With r2SCAN, we obtain for a neutral scandium vacancy in tetragonal AgNiSc2 [#123] (supercell size: 32 atoms, reference: pure elements) an energy of formation of 1.6 eV.
With LDA, we obtain for a substitutional selenium impurity at the tellurium site in hexagonal ZrTe [#187] (1 in every 18 substituted) a density of electronic states g(E) within roughly 0.4 eV on either side of the Fermi level of 0.307 states/eV per atom.
With r2SCAN, we obtain for orthorhombic Hg2CdS3 [#36] a lattice parameter a of 12.54 Å, a cell parameter along the b axis of 7.244 Å, a unit-cell parameter c of 6.822 Å, a mass density of 6.534 g/cm³, an average nearest-neighbour interatomic distance of 2.550 Å and a smallest interatomic separation of 2.544 Å.
Calculations on the (110) surface of RhCoAl2 [Fm-3m] (4.1 Å film) with SevenNet-l3i5 (machine-learned potential) yield a surface energy per unit area of 1.7 J m⁻².
Calculations on tetragonal Al5PtCo4 [#123] with r2SCAN yield a lowest optical phonon frequency at Γ (imaginary shown as negative) of 63.02 cm^-1.
Calculations on BeCd2HgTe4 [I-42m] with MS2 yield an average volume per atom of 31 Å^3/atom.
Calculations on Ba substituting for Rb in RbAuTe [P63/mmc] (1 in 8) with BEEF-vdW (remark: doubtful) yield a ΔE_sub of -0.8 eV.
With BLYP, we obtain for the triclinic CoLaN3(1 0 0) surface [#2] (16.2 Å thin film) an E_vac − E_VBM of 2.4 eV.